{"compound": "V2Rh3Sn2As", "space_group": "Pbam, no. 55", "method": "PBE", "lattice constant a [Å]": 5.553, "lattice constant b [Å]": 10.52, "lattice constant c [Å]": 4.379}